Simulation summary

r²SCAN with HSE06 band edges gives F_Se in AgGa3As2Se2 (space group P-4m2, No. 115) a charge-state transition level (+1/-1) referenced to the VBM of 0.47 eV and a charge-state transition level (+1/-1) under the CBM of 0.47 eV.
r²SCAN gives a (100) slab of Mg2Si2As3P (space group C2, No. 5) (a half-occupied layer of As termination above MgSi) a filled surface-state position with respect to the VB maximum of 0.55 eV, an E_CBM − ESS (lowest unoccupied surface state) of 0.46 eV and an azimuthally averaged tensile surface stress of 1.1 N/m.
r²SCAN+U gives the (100) surface of YCrO3 (space group Pnma) (ending in 2 O over Y) a filled surface-state position with respect to the VB maximum of 0.31 eV, an E_CBM − ESS (lowest unoccupied surface state) of 0.54 eV and an azimuthally averaged tensile surface stress of 0.5 N/m.
r²SCAN gives a (010) slab of Nb7B6C3 (space group Cmmm, No. 65) (NbC termination above NbC and Nb) a vacuum work function of 3.1 eV.
HSE predicts that a (0001) slab of LiTaO2 (space group P63/mmc, No. 194) (a half-occupied layer of Li termination above O, from the bulk band edges) (remark: The ionisation energy lies outside the usual range, so it may be wrong) has a valence band maximum below the vacuum level of 1.3 eV.
r²SCAN predicts that a (101) slab of Zn2SnGeN4 (space group I-4, No. 82) (a half-occupied layer of Zn termination above N and Sn, from the bulk band edges) has an E_vac − E_CBM of 4.4 eV.
r²SCAN with HSE06 band edges gives Pd_Sn in rutile tin dioxide (remark: further charges may be stable) an emission linewidth at room temperature for electron capture by the +1 charge state of 0.46 eV.
r²SCAN+rVV10 with HSE06 band edges predicts that Se_As in Ca2MgAs2 (space group Cmc21, No. 36) (site 4a at 0 0.18 0.75, in the growth that favours it most) has an E_form (EF at midgap) of 0.45 eV.